Computed values

reactant complex of the gas-phase oxidative addition Rh(C2H4)(acac) + PH3 → RhH(C2H4)(acac)(PH2), singlet; acac: acetylacetonate / PW6B95-D3(BJ)//ωB97X-D3(BJ) (remark: not checked against measurements) / ΔH_298 with respect to the isolated reactants: -167.8 kJ mol⁻¹
non-crystalline In-Zn oxide of metal composition In:Zn = 1:3, O atom (bonded to 4 Zn; 2.83 Å from the defect) at an O vacancy holding two H (charge 0; as two H on metals; the missing O was bonded to 3 In and 1 Zn; nearest metals In at 1.7 Å, Zn at 2.3 Å, In at 2.4 Å, In at 2.7 Å and In at 3.6 Å) / HSE06 on r²SCAN geometries (remark: such values missed their lab check; a learned potential made the glass) / C_Q(¹⁷O): 2.91 MHz
tin diffusion in bulk face-centered cubic rhodium / DFT (PBEsol) (remark: the same calculation in r2SCAN missed its lab check) / relative stability of substitutional Sn (energy above the lowest-energy Sn state there): 0.00 eV / relative energy of the substitutional Sn–vacancy pair on Rh sites, referenced to the most stable Sn state there: 1.69 eV
Al₂Pt (Fm-3m, no. 225), nitrogen interstitial, with one platinum atom dislodged from its original site / RPBE (remark: not checked against measurements; a lower pair with a displaced host atom isn't counted) / formation energy above that of the most favorable N site, at the Pt-rich extreme where the formation energy of a native defect falls to zero: 0.00 eV / formation energy above that of the most favorable N site, at the Al-rich extreme where the formation energy of a native defect falls to zero: 1.03 eV / defect formation energy relative to the lowest-energy N site, with chemical potentials halfway between their extremes: 0.33 eV
wurtzite AlN, sulfur at the nitrogen position next to an aluminum vacancy defect, charge +1, spin 3/2, about Cs symmetry, nucleus: Al with 4 N at 1.88 to 1.90 Å, 1.88 Å from the atom with the most spin / r²SCAN on HSE06 geometries (remark: the ground state is unsure; the isotropic part lacks core polarization) / a_iso(²⁷Al): -9.44 MHz / ²⁷Al anisotropic hyperfine constant b (A∥ = a + 2b): 0.22 MHz
bare W(110), band of the symmetric W-F stretch of F bonded to two W (mixed with the W-F stretch of F bonded to Mo and W; one mode per cell) at the reacting site after the step MoF6 → MoF5* + F*, 1.1 nm² cell / rev-vdW-DF2 (remark: the product may have lower forms) / average length of the stretching bonds: 2.129 Å
monoclinic HfO₂ (P2₁/c, no. 14), calcium at the hafnium position next to niobium at the hafnium position, q = -2, S = 1/2, approximately C1 symmetry / PBEsol on HSE06 geometries / sum of Ca atomic spin populations: 0.00 electrons / sum of Hf atomic spin populations: 0.10 electrons / sum of Nb atomic spin populations: 0.66 electrons / sum of O atomic spin populations: 0.24 electrons
bixbyite In₂O₃ (Ia-3, no. 206), nitrogen at the oxygen position, spin state with total moment 1 μB for defect charge +2 and 0 μB for defect charge +1 / HISS (remark: one charge is never the lowest (negative U); such values missed their lab check) / energy released on relaxing charge state +2 from the equilibrium geometry of charge state +1 to its own: 1.39 eV / SHR in charge state +2, from the geometry of charge state +1: 45 / energy of the effective phonon mode at charge +2, 1D configuration coordinate for the +2/+1 transition: 28 meV / energy released on relaxing charge state +1 from the equilibrium geometry of charge state +2 to its own: 1.54 eV / SHR in charge state +1, from the geometry of charge state +2: 41 / energy of the effective phonon mode at charge +1, 1D configuration coordinate for the +2/+1 transition: 35 meV
TaN (P-6m2), cleavage through a sheet of Cu on Ta sites in the (10-10) plane, WC-type structure, 2.95 Cu per nm² or 1 per 4 primitive cells of the plane, neutral cell, cut between atomic planes 1.70 Å apart, with N outermost on one side and Ta on the other / r2SCAN meta-GGA (remark: r2SCAN probably overstates the clean faces' magnetism) / rigid-body separation energy E_sep at a crack opening of 0.25 Å: 0.540 J m-2 / rigid-body separation energy E_sep at a crack opening of 0.45 Å: 1.368 J m-2 / rigid-body separation energy E_sep at a crack opening of 0.65 Å: 2.233 J m-2 / rigid-body separation energy E_sep at a crack opening of 0.9 Å: 3.186 J m-2 / rigid-body separation energy E_sep at a crack opening of 1.4 Å: 4.292 J m-2 / rigid-body separation energy E_sep at a crack opening of 2.2 Å: 4.711 J m-2
sinoite (Si₂N₂O), nickel at the silicon position, charge 0, spin 2, about C1 symmetry, nucleus: N with 2 Si at 1.75 to 1.76 Å and 1 Ni at 1.90 Å, 1.9 Å from the atom with the most spin / PBEsol on HSE06 geometries / ¹⁴N Fermi contact hyperfine constant: 11.6 MHz / nitrogen-14 anisotropic hyperfine parameter (A∥ − a)/2: 4.28 MHz / ¹⁴N nuclear quadrupole coupling constant: 1.29 MHz / atomic spin population (Voronoi partitioning): 0.648 electrons
amorphous In-Ga oxide (In:Ga = 1:1), O atom (bonded to 2 In and 1 Ga; 3.89 Å from the defect) at two interstitial H from a split H2 (charge 0; as one H on metal and a hydroxyl; the metals nearest to either H are In at 1.8 Å, Ga at 2.3 Å, In at 2.7 Å, In at 2.7 Å and In at 2.8 Å) / r2SCAN meta-GGA (remark: not checked against measurements; a learned potential made the glass; with the core hole its sign may differ) / initial-state O 1s core-level binding energy shift relative to the O average in the defect-free film: -0.01 eV / defect-induced initial-state shift in the O 1s binding energy of the same atom: -0.02 eV
singly coordinated O bonded to one Al near the a-Al₂O₃/monolayer MoS₂ interface, 0.9 Å into the amorphous Al2O3 from interface 2, total charge 0, reaction: O-H → bare O + H on a nearby anion / HISS (remark: one path at one site in one model; the atom ends bonded to another, not bare; not checked against measurements) / EFS − EIS: 3.57 eV
Mo on W's site in free-standing monolayer WSe2 (2H) under 2% biaxial tension / HSE06 hybrid DFT / most stable charge state for EF at midgap: 0.00 e / sole stable charge state: 0.00 e
gas-phase reaction Hf(CH3O)(MeCp)2(CH3) + cyclo[NHSiH2NHSiH2] → Hf(NHSiH2NHSiH2(cyclo[C(CH3)CHCHCHCH]))(CH3O)(MeCp)(CH3), second reactant: a molecular model of a silazane ring of two Si; surface modeled: silicon nitride / ωB97X-D3(BJ) (remark: the new group bends back onto the metal, which a surface may not allow) / Hirshfeld charge on Hf in the product: 0.64 e / Hirshfeld charge of the reaction-site Si atom in the product: 0.36 e
a-GeSe₂, reaction Se-Se + HCl → Se-Cl + H-Se of one molecule with one Se-Se bond, at one 2.34 Å bond picked for a low transition state and for a low product, with the attacked Se bonded to 1 Se and 1 Ge, and the leaving Se to 1 Se and 1 Ge at an angle of 101° to the bond / r²SCAN+rVV10 (remark: a learned potential made the glass; the highest of 2 saddles; the attacked bond doesn't fully break) / calculated zone-center band gap of the transition-state supercell: 1.33 eV
gallium vacancy near the interface of HfO₂ with the (110) surface of GaAs, GaAs side of interface 2, 7.1 Å in, lower GaAs (110) face against HfO₂, 4 As first neighbours / r2SCAN meta-GGA (remark: one site in one model; the same calculation in HSE06 missed its lab check) / thermodynamic charge transition level ε(-2/-3) referenced to the GaAs valence band maximum: 0.50 eV